Calculated properties

Q: What does GGA-PBEsol give for ordered Hg0.25Zn0.75S0.25Se0.75 in Cm (+2.4% biaxial strain in (001), no Poisson relaxation)?
A: The average electron effective mass is 0.05 m0.

Task: estimate the GGA-PBEsol result for Ba3SSe2 in Immm (+1.5% shear strain between [001] and [100]) (remark: doubtful).
Answer: average electron effective mass 0.41 m0